PBEsol predicts that tetragonal NbFePb2O6 (P4/mmm) (+1.6% axial strain along [001] at fixed cross-section) has a mean NN distance of 2.110 angstrom, a shortest O–X distance (X in the first shell) of 1.976 angstrom and a longest center-to-vertex distance in the O coordination polyhedron of 2.043 angstrom. PBEsol predicts that GeSi5C6 (P3m1) (on the lattice of SnSi5C6) has a mean NN distance of 1.930 angstrom and a mean Ge-site bond distance (CN = 4) of 1.980 angstrom. PBE gives tetragonal ordered BaZr0.5Ti0.5O3 (P4/mmm) (under biaxial strain of +3% in the (100) plane, other dimensions fixed) a mean NN distance of 2.240 angstrom, a shortest Ti–X distance (X in the first shell) of 2.029 angstrom and a longest center-to-vertex distance in the Ti coordination polyhedron of 2.142 angstrom. PBEsol gives hexagonal AlPtBa (P-6m2) (lattice parameters set to BaPtSb values) a mean NN distance of 2.940 angstrom and a mean Al-site bond distance (CN = 3) of 2.620 angstrom. LDA predicts that LiInOTe (Pmm2) (+1.6% biaxial strain in the (001) plane, other dimensions held) has a mean NN distance of 2.281 angstrom, a shortest O–X distance (X in the first shell) of 2.125 angstrom and a longest center-to-vertex distance in the O coordination polyhedron of 2.132 angstrom. PBE+D3(BJ) predicts that trigonal MoTiSSe3 (P3m1) (lattice parameters set to WMoSSe3 values) has a mean NN distance of 2.478 angstrom and a mean Ti-site bond distance (CN = 6) of 2.464 angstrom. r2SCAN gives tetragonal AlSiGeNbO8 (I-4m2) (lattice parameters set to ScSiGeNbO8 values) a mean NN distance of 1.761 angstrom and a mean Al-site bond distance (CN = 8) of 2.162 angstrom. PBE predicts that hexagonal Ti3SeS2 (P-6m2) (+1% axial strain along [0001] at fixed cross-section) has a mean NN distance of 2.514 angstrom, a shortest S–X distance (X in the first shell) of 2.494 angstrom and a longest center-to-vertex distance in the S coordination polyhedron of 2.505 angstrom. r²SCAN+D3(BJ) predicts that orthorhombic B2NAs (Cmm2) (lattice parameters set to B2NP values) has a mean NN distance of 1.542 angstrom and a mean As-site bond distance (CN = 3) of 1.834 angstrom. PBE gives a 2D sheet of Bi2OSe2 a mean NN distance of 2.607 angstrom, a distance between the outermost atomic planes of 12.24 angstrom, a lattice constant a of 4.051 angstrom and an avg. 1NN shell distance (Se site) of 2.890 angstrom. PBEsol gives hexagonal vanadium diboride (VB2) (P6/mmm) (lattice parameters set to NbB2 values) a mean NN distance of 2.000 angstrom and a mean V-site bond distance (CN = 12) of 2.428 angstrom. PBE gives In2GaPSb2 (Imm2) (+1.8% shear strain between [100] and [001]) a mean NN distance of 2.595 angstrom, a shortest In–X distance (X in the first shell) of 2.585 angstrom and a longest center-to-vertex distance in the In coordination polyhedron of 2.867 angstrom. PBE gives Zr6CN5 (C2/m) (+1.5% biaxial strain in the (010) plane, other dimensions held) a mean NN distance of 2.308 angstrom, a shortest C–X distance (X in the first shell) of 2.308 angstrom and a longest center-to-vertex distance in the C coordination polyhedron of 2.322 angstrom. PBEsol gives cubic YAgCs2Cl6 (Fm-3m) (under biaxial strain of +2% in the (001) plane, other dimensions fixed) a mean NN distance of 2.858 angstrom, a shortest Cl–X distance (X in the first shell) of 2.622 angstrom and a longest center-to-vertex distance in the Cl coordination polyhedron of 2.763 angstrom. PBE predicts that cubic calcium hexaboride (CaB6) (Pm-3m) (lattice parameters set to YB6 values) has a mean NN distance of 1.843 angstrom and a mean Ca-site bond distance (CN = 24) of 3.013 angstrom. PBEsol predicts that GdScTe2 (R-3m) (+1.6% uniaxial strain along [1-100], other dimensions held) has a mean NN distance of 2.963 angstrom, a shortest Gd–X distance (X in the first shell) of 3.071 angstrom and a longest center-to-vertex distance in the Gd coordination polyhedron of 3.094 angstrom. PBEsol gives trigonal AlNbTiC (P-3m1) (under biaxial strain of +1.5% in the (0001) plane, other dimensions fixed) a mean NN distance of 2.332 angstrom, a shortest Ti–X distance (X in the first shell) of 2.120 angstrom and a longest center-to-vertex distance in the Ti coordination polyhedron of 2.120 angstrom. PBE gives tetragonal PbGe (I-4m2) (lattice parameters set to PbSn values) a mean NN distance of 3.167 angstrom and a mean Ge-site bond distance (CN = 6) of 3.213 angstrom. PBEsol predicts that tetragonal ordered W0.25Mo0.75 (P4/mmm) (under biaxial strain of +1.5% in the (001) plane, other dimensions fixed) has a mean NN distance of 2.741 angstrom, a shortest W–X distance (X in the first shell) of 2.744 angstrom and a longest center-to-vertex distance in the W coordination polyhedron of 2.744 angstrom. PBEsol gives rhombohedral VHfO4 (R-3m) (lattice parameters set to HfZrO4 values) a mean NN distance of 2.149 angstrom and a mean V-site bond distance (CN = 8) of 2.148 angstrom. PBE gives CaF2-type nickel disilicide (+2.4% axial strain along [001] at fixed cross-section) a mean NN distance of 2.376 angstrom, a shortest Ni–X distance (X in the first shell) of 2.376 angstrom and a longest center-to-vertex distance in the Ni coordination polyhedron of 2.376 angstrom. PBE gives monoclinic AlGa2In3N6 (Cm) (+1.2% shear, axes [001] and [010]) a mean NN distance of 2.012 angstrom, a shortest Al–X distance (X in the first shell) of 1.920 angstrom and a longest center-to-vertex distance in the Al coordination polyhedron of 1.990 angstrom. r²SCAN+D3(BJ) gives trigonal SnZrSe4 (P-3m1) (lattice parameters set to ZrSnS4 values) a mean NN distance of 2.653 angstrom and a mean Se-site bond distance (CN = 3) of 2.653 angstrom. PBE+D3(BJ) predicts that AuAsPF (P3m1) (on the lattice of AuSbPF) has a mean NN distance of 2.328 angstrom and a mean As-site bond distance (CN = 4) of 2.382 angstrom.